Computed values

4H-carborundum [P63mc, no. 186], S_C-C_i
functional: HSE06
remark: S_C–C_i(+3) is lower with its parts further apart; the host may rearrange around S_C–C_i(+3); shallow levels aren't counted
upper limit of the stable charge-state range: 3 e

gallium mononitride, C_Ga-Mg_Ga
functional: HSE06
remark: shallow levels aren't counted
upper limit of the stable charge-state range: 1 e
lowest stable charge state: 0 e